Computed values

Within GGA-PBEsol, a neutral Ba vacancy in Ba2Pt6GaGe [R-3m] (30-atom cell) is found to have a density of states within about 0.4 eV of the Fermi level of 0.356 states/eV per atom.